Simulation summary

compound & case & functional & remark & ¹⁷O C_Q [MHz] & η$_{Q}$ \\
\hline
non-crystalline InGaZnO$_{4}$ formed by cooling at 270 kelvin per picosecond & O atom (bonded to 2 In, 1 Ga and 1 Zn; 3.05 Å from the defect) at interstitial H (charge -1; as H on metal; nearest metals Zn at 1.6 Å, In at 1.9 Å, Zn at 2.9 Å, In at 3.1 Å and Ga at 3.2 Å) & DFT (r2SCAN) & such values missed their lab check; a learned potential made the glass; usually not the lowest form at this charge; the sign means little, as η is near 1 & 3.08 & 0.90 \\